We ran r2SCAN+rVV10 on monoclinic Al1 Fr1 S3 (P2_1/c) and found that its average volume per atom is 28.8 Å³/atom.
We ran r2SCAN+rVV10 on monoclinic Ge1 Pb5 Se6 (C2/m) and found that its average volume per atom is 27.8 Å³/atom.
When triclinic C14H30N8O4Pt (P-1) is calculated with r2SCAN+rVV10, the average volume per atom is 7.9 Å³/atom.
When CsNa2TlCl6 (R3) is calculated with r2SCAN+rVV10, the average volume per atom is 28.2 Å³/atom.
When Y12Ga9Ge11 (Amm2) is calculated with r²SCAN, the average volume per atom is 20.8 Å³/atom.
When KAgPuBr5 (C2/c) is calculated with r2SCAN+rVV10, the average volume per atom is 34.2 Å³/atom.
We ran r²SCAN on monoclinic Np1 O4 Tl1 (C2/c) and found that its average volume per atom is 17.0 Å³/atom.
When monoclinic Ge1 K1 Rb1 S2 Se1 (C2/m) is calculated with r2SCAN+rVV10, the average volume per atom is 30.1 Å³/atom.
When TlAgMnBr5 (C2/c) is calculated with r2SCAN+U+rVV10, the average volume per atom is 30.2 Å³/atom.
We ran r2SCAN+rVV10 on orthorhombic PO2F (phosphenic fluoride) (P2_12_12_1) and found that its average volume per atom is 12.1 Å³/atom.
When hexagonal In1 Nb6 Te8 (P-6) is calculated with r²SCAN, the average volume per atom is 24.8 Å³/atom.
When K4Np3PuS8 (R-3m) is calculated with r2SCAN+rVV10, the average volume per atom is 27.0 Å³/atom.
When monoclinic Ac1 Ba1 N4 Tc1 (P2_1/m) is calculated with r²SCAN, the average volume per atom is 19.3 Å³/atom.
When Ca2MnNi3Ge4 (P-4m2) is calculated with r²SCAN, the average volume per atom is 16.7 Å³/atom.
When rhombohedral Cl2 Fr1 I1 (R-3m) is calculated with r2SCAN+rVV10, the average volume per atom is 35.5 Å³/atom.
When monoclinic Cs1 Cu1 Hf1 Te3 (P2_1/m) is calculated with r2SCAN+rVV10, the average volume per atom is 32.8 Å³/atom.